{"compound": "CsKPb2As2", "space_group": "#156", "method": "rSCAN", "formation energy [eV per atom]": -0.46}